With RPBE on rescaled PBEsol geometries, we obtain for adsorbed N* on the (110) facet of intermetallic NiAl in Pm-3m (unreconstructed vicinal (5 4 -1) surface, step along [1-11], 10.5 Å terraces, one N per 9.9 Å of step, N at mid-terrace bonded to 2 terrace Al and 2 terrace Ni) (remark: not checked against measurements) a ΔE vs. lowest-energy terrace site of 0.04 eV.